SnPd₂SrAs (P4/nmm) by DFT (LDA) => average DOS within approximately ±0.4 eV of the Fermi level 0.477 states/eV per atom
NbTa₂Hf₃N₆ (P3m1), neutral vacant Hf site (site 2 of 3), 48-atom simulation cell by HISS => average DOS within approximately ±0.4 eV of the Fermi level 0.212 states/eV per atom